DFT results

r²SCAN run on CsRhPt3P2 (P4/nmm) finished: energy of formation = -0.60 eV per atom
r²SCAN run on ZnCa2H6 (Fm-3m, no. 225) finished: energy of formation = -0.38 eV per atom
r2SCAN+rVV10 run on BiAuK2 (Cmcm, no. 63) finished: energy of formation = -0.49 eV per atom
r²SCAN run on ZrPdRa2O6 (R-3m, no. 166) finished: energy of formation = -2.50 eV per atom
r2SCAN+rVV10 run on LiZnSi (P-6m2) finished: energy of formation = -0.19 eV per atom
r²SCAN run on NiCaGe (P4/nmm, no. 129) finished: energy of formation = -0.56 eV per atom
PBEsol run on Al2Zn2La (I4/mmm, no. 139) finished: energy of formation = -0.45 eV per atom
PBEsol run on cubic ZrBaO3 finished: energy of formation = -3.38 eV per atom [experiment: formation enthalpy = -1779.5 kJ/mol, or -3.6886 eV/atom (298 K)]
r²SCAN run on MgBe2F6 (C2) finished: energy of formation = -3.55 eV per atom
r²SCAN run on SrPbGeSe4 (Ama2) finished: energy of formation = -1.02 eV per atom
r²SCAN run on Sr3Cu4P4F2 (I4/mmm) finished: energy of formation = -1.50 eV per atom
r²SCAN run on Hf2BiKO6 (Cm, no. 8) finished: energy of formation = -2.87 eV per atom
r²SCAN run on BaBC7 (P-6m2) finished: energy of formation = -0.18 eV per atom
r²SCAN run on UAl2O6 (C2/m, no. 12) finished: energy of formation = -3.25 eV per atom
r2SCAN+D4 run on ThGeTe4 (Cmc21, no. 36) finished: energy of formation = -0.76 eV per atom
r²SCAN run on MnW2B2 (P4/mbm, no. 127) finished: energy of formation = -0.43 eV per atom
r²SCAN run on Nb2BiAcO8 (C2, no. 5) finished: energy of formation = -2.84 eV per atom
r²SCAN run on Mg2ZnAsP (P2/m) finished: energy of formation = -0.61 eV per atom
r2SCAN+rVV10 run on Cs2BaTe2 (P-3m1) finished: energy of formation = -1.49 eV per atom
r2SCAN+rVV10 run on alpha-GaAgO2 finished: energy of formation = -1.47 eV per atom
HSE06 run on Hg2CaB6O12 (P-1, no. 2) finished: energy of formation = -2.17 eV per atom
r2SCAN+rVV10 run on Ta2PdSe5 (Cmcm, no. 63) finished: energy of formation = -0.79 eV per atom
r²SCAN run on Rh2YGe2 (I4/mmm, no. 139) finished: energy of formation = -0.96 eV per atom
r2SCAN+rVV10 run on Ba2GeP2 (P21/c, no. 14) finished: energy of formation = -1.07 eV per atom